HSE06 (partly with r²SCAN force constants) + T-matrix and Boltzmann transport run on 3C-SiC, Mo_Si, neutral charge state, spin moment 2 μB, defect density 1×10²⁰ cm⁻³ (remark: the same calculation in r2SCAN missed its lab check; leaves out scattering by the defect's spin or reorientation; from a small supercell, whose images affect the defect strongly) finished: mode-averaged phonon scattering rate at 2 THz due solely to defect-induced mass disorder = 0.47 ns⁻¹, mode-averaged phonon scattering rate at 3 THz due solely to defect-induced mass disorder = 3.3 ns⁻¹, mode-averaged phonon scattering rate at 4 THz due solely to defect-induced mass disorder = 19 ns⁻¹, mode-averaged phonon scattering rate at 6 THz due solely to defect-induced mass disorder = 320 ns⁻¹, mode-averaged phonon scattering rate at 8 THz due solely to defect-induced mass disorder = 96 ns⁻¹, mode-averaged phonon scattering rate at 12 THz due solely to defect-induced mass disorder = 56 ns⁻¹
r2SCAN run on Co replacing Ti at the (011) twin boundary in C54-phase TiSi2, substituting on the most compressed Ti site, one solute atom per 1.13 nm², with a the shortest axis and c the longest (remark: not checked against measurements) finished: bulk-to-segregation-site energy difference for the solute, substitutional in bulk TiSi2 as reference (negative = exothermic segregation) = 0.03 eV
RPBE//r²SCAN+rVV10 run on (0001)-oriented SiO2 in the α-quartz phase with an uncovered, siloxane-bridged surface, reaction H2O → OH* + H* (dissociative adsorption), lateral cell size 1.44 nm² (remark: r2SCAN+rVV10 missed its lab check on barriers; may be largely strain; the products lie above the transition state; the saddle covers only part of the step) finished: transition-state energy above the adsorbed reactants = 1.88 eV, transition-state energy relative to the separated reactants = 1.90 eV
PBE0-D3(BJ) run on gas-phase reaction SiH3(NSi2H6) + HF → SiH2F(NSi2H6) + H2, NSi2H6: disilylamido (remark: not checked against measurements; the barrier from the reactants' complex may be much higher) finished: enthalpy of activation at 298 K (one step, relative to separated reactants) = 99.6 kJ/mol, activation entropy at 298 K and 1 bar for a single step, relative to separated reactants = -141 J/(mol K)
PBEsol run on CuS2 (space group Pnnm) (remark: not checked against measurements) finished: specific Sharvin conductance, (001) plane = 0.602 ×10¹⁵ S/m², specific Sharvin conductance, (100) plane = 0.727 ×10¹⁵ S/m², specific Sharvin conductance, (010) plane = 0.502 ×10¹⁵ S/m², specific Sharvin conductance, (110) plane = 0.682 ×10¹⁵ S/m², specific Sharvin conductance, (101) plane = 0.635 ×10¹⁵ S/m², specific Sharvin conductance, (011) plane = 0.602 ×10¹⁵ S/m²
a collision-limit estimate on ωB97M(2)//PBE0-D3(BJ) run on gas-phase reaction ReCp(CO)2(N2) → ReCp(CO)(N2) + CO (remark: not checked against measurements; a ground state's spin is unsure) finished: upper-bound log10 k(p→∞) at 200 °C, with k in s⁻¹ = -12.8, upper-bound log10 k(p→∞) at 300 °C, with k in s⁻¹ = -7.4, upper-bound log10 k(p→∞) at 400 °C, with k in s⁻¹ = -3.6
TASK on r²SCAN geometries run on In2O3 (Ia-3) doped with titanium to 9.5×10²⁰ cm⁻³ (3.12% of the indium sites), charge-neutral periodic doping, site bonded to 6 oxygen atoms, cell fixed to the undoped r2SCAN lattice, dopant site symmetry 2, no spin-orbit interaction (remark: not checked against measurements; another form is close in energy, and other methods may prefer it) finished: mean energy of the lowest Ti d level in the conduction band (above the valence band edge) = 4.14 eV, bottom of the lowest Ti d level in the conduction band (above the valence band edge) = 3.97 eV, top of the lowest Ti d level in the conduction band (above the valence band edge) = 4.56 eV, filling of the lowest Ti d level in the conduction band = 0.0 %, share on Ti of the lowest Ti d level in the conduction band = 77 %
optB88-vdW//rev-vdW-DF2 run on CH* + O* → OH* + C* on the Rh(111) surface (remark: the same calculation in rev-vdW-DF2 missed its lab check) finished: transition-state energy relative to the separately adsorbed reactants = 1.91 eV
r²SCAN+rVV10 run on Pt adatom on free-standing monolayer h-BN finished: stable charge state at midgap Fermi level = 0.00 e
r²SCAN+rVV10 run on clean m-ZrO2(-111), surface O atom (bonded to 2 Zr, and to B of the adsorbate; level with the adsorbate-free surface's top heavy atom) beside reacted B2H6 (rearranged), coverage 0.75 × 10¹⁴ cm⁻² (remark: other products may be lower) finished: minimum O–Zr bond length = 2.13 angstrom, longest O-Zr bond distance = 2.16 angstrom, O–B bond length to the adsorbate = 1.39 angstrom
PBEsol on HSE06 geometries run on Si, N_i-O_i, charge 0, spin 1/2, about Cs symmetry, nucleus: Si with 4 Si at 2.37 to 2.43 Å, 3.3 Å from the atom with the most spin (remark: this charge is never the stable one; the isotropic part lacks core polarization) finished: ²⁹Si a_iso = -51.8 MHz, axial spin-dipolar term b of the ²⁹Si A-tensor (A∥ = a_iso + 2b) = 1.43 MHz
BEEF-vdW on rev-vdW-DF2 geometries run on bare Mo(110), ordered monolayer of the thiol C11H24S (R-SH → RS* + ½ H2, R = undecyl), 4.09 molecules per nm², 2 per cell (remark: this kind of calculation missed its lab check; such changes were mostly too negative) finished: ΔWF upon coating = -1.70 eV